First-principles data

cubic Sc-Au-Zn-In compound ScAuZnIn (space group F4̄3m) by LDA -> formation energy -0.54 eV/atom
trigonal cesium lithium palladium fluoride CsLiPdF₆ (space group P312) by mBEEF -> formation energy -2.36 eV/atom
tetragonal Sc-Ag-In compound Sc₃AgIn₂ (space group P4/mmm) by LAK -> formation energy -0.37 eV/atom
trigonal barium strontium antimonide Ba₂SrSb₂ (space group P3̄m1) by LDA -> formation energy -1.04 eV/atom
MgLu2SiO6 (space group I4/m) by SevenNet-0 (machine-learned potential) -> formation energy -3.11 eV/atom
chalcopyrite silver aluminium telluride by PET-OMAD-S (machine-learned potential) -> formation energy -0.28 eV/atom
orthorhombic IrPSe (space group Pmn2₁) by PBEsol -> formation energy -0.65 eV/atom
Hf4AuGaN2 (space group P-6m2) by r2SCAN -> formation energy -1.20 eV/atom
Sc2ZrPd3 (space group P4/mmm) by LDA -> formation energy -0.81 eV/atom
tetragonal lithium lutetium sulfide LiLuS₂ (space group I4₁/amd) by SCAN -> formation energy -2.08 eV/atom
tetragonal Ga₂At₃ (space group I4₁/amd) by LDA (remark: doubtful) -> formation energy -0.27 eV/atom
rhombohedral cadmium mercury zinc oxide CdHg₂Zn₂O₅ (space group R3m) by r2SCAN -> formation energy -0.92 eV/atom